Computed values

Within the learned potential PET-OMATPES (at r2SCAN's structures), ScW(BO3)2 (space group R-3, rhombohedral) is found to have a MLIP formation energy of -2.617 eV per atom, a MLIP energy relative to the mixture of competing phases of other compositions of 174 meV per atom and a ML-potential pressure P at the DFT lattice parameters of 1.2 GPa. Within the learned potential PET-MAD (at r2SCAN's structures), Y4Rh4Si7 (space group Cmcm) is found to have a MLIP formation energy of -1.036 eV per atom, a MLIP energy relative to the mixture or to the other trial of 41 meV per atom and a ML-potential pressure P at the DFT lattice parameters of -0.2 GPa.